Calculated properties

Q: What does RPBE on r²SCAN+rVV10 geometries give for one Mg atom on free-standing monolayer h-BN with a single B vacancy whose 3 rim atoms are replaced by O (remark: the same calculation in r2SCAN+rVV10 missed its lab check)?
A: The E_sheet + E_free atom − E_sheet+atom at the most stable site is -0.09 eV, the penetration transition-state energy vs. free atom is 2.86 eV, the energy at the most stable site relative to an adatom on the pristine sheet is 0.03 eV and the transition-state energy for passing through the sheet, relative to an adatom on the pristine sheet is 2.80 eV.

Q: What does HSE06+rVV10 on r²SCAN+rVV10 geometries give for one Sn atom on a substrate-free InSe single layer with an isolated Se vacancy in the uppermost Se plane (remark: the same calculation in r2SCAN+rVV10 missed its lab check)?
A: The E_sheet + E_free atom − E_sheet+atom at the most stable site is 3.30 eV, the penetration transition-state energy vs. free atom is -0.38 eV, the energy at the most stable site relative to an adatom on the pristine sheet is -1.99 eV and the transition-state energy for passing through the sheet, relative to an adatom on the pristine sheet is 0.93 eV.

Task: estimate the HSE06+rVV10 on r²SCAN+rVV10 geometries result for a single Pt atom on unsupported pristine trigonal-prismatic (1H) monolayer MoS2 at 2% equibiaxial tensile strain (remark: the same calculation in r2SCAN+rVV10 missed its lab check).
Answer: E_sheet + E_free atom − E_sheet+atom at the most stable site 3.02 eV and penetration transition-state energy vs. free atom -0.37 eV

Q: What does rev-vdW-DF2 on r²SCAN+rVV10 geometries give for Cu single atom on free-standing 1H-phase MoS2 monolayer with one Nb dopant occupying one Mo site (remark: the same calculation in r2SCAN+rVV10 missed its lab check)?
A: The E_sheet + E_free atom − E_sheet+atom at the most stable site is 3.03 eV, the penetration transition-state energy vs. free atom is 1.73 eV, the energy at the most stable site relative to an adatom on the pristine sheet is -1.67 eV and the transition-state energy for passing through the sheet, relative to an adatom on the pristine sheet is 3.09 eV.

Q: What does r²SCAN+rVV10 give for single In atom on free-standing graphene with a C monovacancy (remark: this method missed its lab check)?
A: The E_sheet + E_free atom − E_sheet+atom at the most stable site is 2.61 eV, the penetration transition-state energy vs. free atom is 1.39 eV, the relative energy of the deepest site (zero: In atom in its bulk) is 0.03 eV, the transition-state energy of through-layer migration, bulk indium as reference is 4.03 eV, the energy at the most stable site relative to an adatom on the pristine sheet is -1.67 eV and the transition-state energy for passing through the sheet, relative to an adatom on the pristine sheet is 2.33 eV.

Task: estimate the HSE06+rVV10 on r²SCAN+rVV10 geometries result for one Sr atom on suspended graphene with a hexa-vacancy comprising one hexagonal ring (remark: the same calculation in r2SCAN+rVV10 missed its lab check).
Answer: E_sheet + E_free atom − E_sheet+atom at the most stable site 6.44 eV and energy at the most stable site relative to an adatom on the pristine sheet -5.42 eV

Task: estimate the RPBE on r²SCAN+rVV10 geometries result for one Ni atom on free-standing monolayer 1H-MoSe2 with O in place of one Se of the upper face (remark: the same calculation in r2SCAN+rVV10 missed its lab check).
Answer: E_sheet + E_free atom − E_sheet+atom at the most stable site 2.28 eV and energy at the most stable site relative to an adatom on the pristine sheet -0.02 eV

Q: What does RPBE on rescaled r²SCAN geometries give for an interstitial hydrogen atom paired with a substitutional sulfur atom on the copper site in copper [Fm-3m] (4.00 Å pair in a 108-site cell, 1 host atom common to both first shells, H–Cu coordination number 6) (remark: not checked against measurements)?
A: The pair binding energy (positive when binding is favorable) is -0.017 eV.

Q: What does HSE06+rVV10 on r²SCAN+rVV10 geometries give for single Ni atom on free-standing graphene with a C monovacancy (remark: the same calculation in r2SCAN+rVV10 missed its lab check)?
A: The E_sheet + E_free atom − E_sheet+atom at the most stable site is 5.88 eV, the penetration transition-state energy vs. free atom is -3.70 eV, the energy at the most stable site relative to an adatom on the pristine sheet is -5.31 eV and the transition-state energy for passing through the sheet, relative to an adatom on the pristine sheet is -3.14 eV.

Q: What does HSE06+rVV10 on r²SCAN+rVV10 geometries give for one K atom on free-standing graphene with a divacancy whose 4 rim atoms are alternately substituted by N and O (remark: the same calculation in r2SCAN+rVV10 missed its lab check)?
A: The E_sheet + E_free atom − E_sheet+atom at the most stable site is 2.62 eV and the energy at the most stable site relative to an adatom on the pristine sheet is -1.28 eV.

Q: What does RPBE on r²SCAN+rVV10 geometries give for one Ir atom on free-standing intact monolayer h-BN under 6% biaxial tension (remark: the same calculation in r2SCAN+rVV10 missed its lab check)?
A: The E_sheet + E_free atom − E_sheet+atom at the most stable site is 0.96 eV and the penetration transition-state energy vs. free atom is 1.76 eV.

Q: What does HSE06+rVV10 on r²SCAN+rVV10 geometries give for single Zr atom on bicrystalline freestanding monolayer h-BN, 21.8° tilt boundary, 5-7 ring structure with B-B bonds (remark: the same calculation in r2SCAN+rVV10 missed its lab check)?
A: The E_sheet + E_free atom − E_sheet+atom at the most stable site is 2.15 eV, the penetration transition-state energy vs. free atom is 1.33 eV, the energy at the most stable site relative to an adatom on the pristine sheet is -1.04 eV and the transition-state energy for passing through the sheet, relative to an adatom on the pristine sheet is 2.44 eV.

Q: What does RPBE on r²SCAN+rVV10 geometries give for one Li atom on suspended single-layer 1H-MoTe2 containing one Mo vacancy (remark: the same calculation in r2SCAN+rVV10 missed its lab check)?
A: The E_sheet + E_free atom − E_sheet+atom at the most stable site is 2.87 eV, the penetration transition-state energy vs. free atom is -1.71 eV, the energy at the most stable site relative to an adatom on the pristine sheet is -1.84 eV and the transition-state energy for passing through the sheet, relative to an adatom on the pristine sheet is -0.69 eV.

Q: What does r²SCAN+rVV10 on rev-vdW-DF2 geometries give for one rhodium atom on an unsupported 1H-phase TaS2 monolayer with one sulfur vacancy on the upper side (remark: this method missed its lab check; noisy, as this method makes the sheet falsely magnetic)?
A: The E_sheet + E_free atom − E_sheet+atom at the most stable site is 5.19 eV, the penetration transition-state energy vs. free atom is -2.86 eV, the energy at the most stable site relative to an adatom on the pristine sheet is -1.22 eV and the transition-state energy for passing through the sheet, relative to an adatom on the pristine sheet is 1.11 eV.

Task: estimate the r²SCAN+rVV10 result for one Mo adatom on freestanding monolayer h-BN with a single V_B, in-plane lattice expanded by 2% biaxially (remark: this method missed its lab check).
Answer: E_sheet + E_free atom − E_sheet+atom at the most stable site 9.29 eV, penetration transition-state energy vs. free atom -7.50 eV, relative energy of the deepest site (zero: Mo atom in its bulk) -3.29 eV, transition-state energy of through-layer migration, bulk molybdenum as reference -1.51 eV, energy at the most stable site relative to an adatom on the pristine sheet -9.03 eV and transition-state energy for passing through the sheet, relative to an adatom on the pristine sheet -7.25 eV

Q: What does HSE06+rVV10 on r²SCAN+rVV10 geometries give for isolated Mo atom on free-standing monolayer octahedral (1T) PtSe2 with one Pt site vacant (remark: the same calculation in r2SCAN+rVV10 missed its lab check; a much deeper state that heals the lattice may be missing; a lower state that displaces an atom of the sheet isn't counted)?
A: The E_sheet + E_free atom − E_sheet+atom at the most stable site is 6.20 eV and the energy at the most stable site relative to an adatom on the pristine sheet is -4.63 eV.

Task: estimate the r²SCAN+rVV10 result for single Fe atom on freestanding monolayer 1H-MoS2 with one Mo and its six coordinating S atoms removed (remark: this method missed its lab check; the empty opening is metastable).
Answer: E_sheet + E_free atom − E_sheet+atom at the most stable site 5.79 eV, relative energy of the deepest site (zero: Fe atom in its bulk) -0.91 eV and energy at the most stable site relative to an adatom on the pristine sheet -3.72 eV

Task: estimate the rev-vdW-DF2 on r²SCAN+rVV10 geometries result for one Au atom on a perfect InSe monolayer without a substrate (remark: the same calculation in r2SCAN+rVV10 missed its lab check).
Answer: E_sheet + E_free atom − E_sheet+atom at the most stable site 1.98 eV

Task: estimate the r²SCAN+rVV10 on rev-vdW-DF2 geometries result for one Sb atom on defect-free freestanding single-layer 1H-NbS2 (remark: this method missed its lab check; noisy, as this method makes the sheet falsely magnetic).
Answer: E_sheet + E_free atom − E_sheet+atom at the most stable site 2.29 eV and penetration transition-state energy vs. free atom 3.06 eV

Q: What does RPBE on r²SCAN+rVV10 geometries give for one Ti atom on free-standing single-layer 1H-MoS2 with 3 vacant S columns around one ring (remark: the same calculation in r2SCAN+rVV10 missed its lab check)?
A: The E_sheet + E_free atom − E_sheet+atom at the most stable site is 5.71 eV, the penetration transition-state energy vs. free atom is -3.68 eV, the energy at the most stable site relative to an adatom on the pristine sheet is -3.63 eV and the transition-state energy for passing through the sheet, relative to an adatom on the pristine sheet is -1.60 eV.

Task: estimate the rev-vdW-DF2 result for isolated Ga atom on substrate-free 1H-NbS2 single layer with a through-thickness S divacancy, one S atom missing from each face at the same lateral site (remark: the same calculation in r2SCAN+rVV10 missed its lab check).
Answer: E_sheet + E_free atom − E_sheet+atom at the most stable site 3.06 eV, penetration transition-state energy vs. free atom -1.68 eV, relative energy of the deepest site (zero: Ga atom in its bulk) -0.40 eV, transition-state energy of through-layer migration, bulk gallium as reference 0.99 eV, energy at the most stable site relative to an adatom on the pristine sheet 0.37 eV and transition-state energy for passing through the sheet, relative to an adatom on the pristine sheet 1.75 eV

Task: estimate the HSE06+rVV10 on r²SCAN+rVV10 geometries result for one In atom adsorbed on free-standing monolayer h-BN with a six-atom (one-ring) hole whose 6 rim atoms are each capped by one H (remark: the same calculation in r2SCAN+rVV10 missed its lab check).
Answer: E_sheet + E_free atom − E_sheet+atom at the most stable site 0.48 eV, penetration transition-state energy vs. free atom 1.06 eV, energy at the most stable site relative to an adatom on the pristine sheet -0.17 eV and transition-state energy for passing through the sheet, relative to an adatom on the pristine sheet 1.37 eV

Task: estimate the r²SCAN+rVV10 result for one Co atom on free-standing intact monolayer h-BN under 2% biaxial tension (remark: this method missed its lab check).
Answer: E_sheet + E_free atom − E_sheet+atom at the most stable site 0.83 eV, penetration transition-state energy vs. free atom 4.32 eV, relative energy of the deepest site (zero: Co atom in its bulk) 4.06 eV and transition-state energy of through-layer migration, bulk cobalt as reference 9.21 eV

Task: estimate the PBEsol on rescaled r²SCAN geometries result for the Cu-O pair (Cu on Al's site and interstitial O) in Al [Fm-3m] (108-site supercell, 2.17 Å apart, sharing no host neighbours, O beside 3 Al) (remark: not checked against measurements; takes r2SCAN's k-mesh correction, which is too large for this functional).
Answer: pair binding energy (positive when binding is favorable) -0.273 eV

Q: What does HSE06+rVV10 on r²SCAN+rVV10 geometries give for single Co atom on S-deficient freestanding monolayer 1T-ZrS2, with a closest pair of S atoms removed from the top and bottom surfaces (remark: the same calculation in r2SCAN+rVV10 missed its lab check; the empty opening is metastable)?
A: The E_sheet + E_free atom − E_sheet+atom at the most stable site is 3.33 eV, the penetration transition-state energy vs. free atom is -1.91 eV, the energy at the most stable site relative to an adatom on the pristine sheet is -0.29 eV and the transition-state energy for passing through the sheet, relative to an adatom on the pristine sheet is 1.13 eV.

Q: What does r²SCAN+rVV10 give for one Nb atom on free-standing monolayer h-BN with a four-atom hole (one N and its three neighbours) whose 6 rim atoms each carry one H (remark: this method missed its lab check; a lower state that displaces an atom of the sheet isn't counted)?
A: The E_sheet + E_free atom − E_sheet+atom at the most stable site is 0.96 eV, the relative energy of the deepest site (zero: Nb atom in its bulk) is 5.80 eV and the energy at the most stable site relative to an adatom on the pristine sheet is -0.04 eV.

Q: What does RPBE on r²SCAN+rVV10 geometries give for one Pt atom on free-standing monolayer 1T-HfS2 with one S vacancy in the upper face (remark: the same calculation in r2SCAN+rVV10 missed its lab check)?
A: The E_sheet + E_free atom − E_sheet+atom at the most stable site is 6.16 eV, the penetration transition-state energy vs. free atom is -3.01 eV, the energy at the most stable site relative to an adatom on the pristine sheet is -2.57 eV and the transition-state energy for passing through the sheet, relative to an adatom on the pristine sheet is 0.58 eV.

Task: estimate the HSE06+rVV10 on r²SCAN+rVV10 geometries result for one In atom on defect-free freestanding single-layer 1H-MoS2 (remark: the same calculation in r2SCAN+rVV10 missed its lab check).
Answer: E_sheet + E_free atom − E_sheet+atom at the most stable site 1.49 eV and penetration transition-state energy vs. free atom 4.89 eV

Task: estimate the r²SCAN result for the interstitial N-N pair in ruthenium metal [P63/mmc] (supercell of 96 sites, d(N–N) = 2.58 Å, 3 host neighbors in common, CN(N–Ru) = 6 each) (remark: not checked against measurements).
Answer: pair binding energy (positive when binding is favorable) -0.287 eV

Q: What does rev-vdW-DF2 give for one bismuth atom on an unsupported 1H-phase TaS2 monolayer with one sulfur vacancy on the upper side (remark: the same calculation in r2SCAN+rVV10 missed its lab check)?
A: The E_sheet + E_free atom − E_sheet+atom at the most stable site is 2.86 eV, the penetration transition-state energy vs. free atom is 2.08 eV, the relative energy of the deepest site (zero: Bi atom in its bulk) is -0.07 eV, the transition-state energy of through-layer migration, bulk bismuth as reference is 4.86 eV, the energy at the most stable site relative to an adatom on the pristine sheet is -0.48 eV and the transition-state energy for passing through the sheet, relative to an adatom on the pristine sheet is 4.45 eV.

Q: What does rev-vdW-DF2 on r²SCAN+rVV10 geometries give for one Ca atom on a perfect GaSe monolayer without a substrate (remark: the same calculation in r2SCAN+rVV10 missed its lab check)?
A: The E_sheet + E_free atom − E_sheet+atom at the most stable site is 1.51 eV and the penetration transition-state energy vs. free atom is 0.03 eV.

Task: estimate the RPBE on r²SCAN+rVV10 geometries result for one Ni atom on free-standing monolayer 1H-MoS2 with one S vacancy in the top face, under 4% biaxial tensile strain (remark: the same calculation in r2SCAN+rVV10 missed its lab check).
Answer: E_sheet + E_free atom − E_sheet+atom at the most stable site 3.82 eV, penetration transition-state energy vs. free atom -1.12 eV, energy at the most stable site relative to an adatom on the pristine sheet -1.00 eV and transition-state energy for passing through the sheet, relative to an adatom on the pristine sheet 1.70 eV